DFT results

Crystal, Symmetry, Functional, Result
PbMg(TeO3)2, "R-3, rhombohedral", AFQMC on cohesion (against r2SCAN), change in cohesive energy on going from DFT to auxiliary-field QMC 0.00 eV atom⁻¹
NaTlW2O8, I-4, DD-r2SCANH with spin-orbit coupling, calculated energy band gap 3.13 eV